DFT results

BaPbTi<sub>2</sub>O<sub>6</sub> (No. 25) was studied in DFT (PBEsol), where its lattice constant a equals 3.932 Å, its unit-cell edge length b equals 7.850 Å, its unit-cell parameter c equals 4.100 Å, its density equals 7.035 g/cm3, its average nearest-neighbor distance equals 2.043 Å and its minimum first-shell distance around Ba equals 2.760 Å.
Within WC, Nb3Mo3CoAg (R3) is found to have a calculated electronic band gap of 0.00 eV.
MgCdSn<sub>2</sub>O<sub>4</sub> (No. 99) was studied in rev-vdW-DF2, where its m<sub>e</sub>* equals 0.51 mₑ.
Cd<sub>5</sub>Pb<sub>3</sub>Te<sub>8</sub> (No. 8) was studied in DFT (PBE), where its calculated electronic band gap equals 0.96 eV.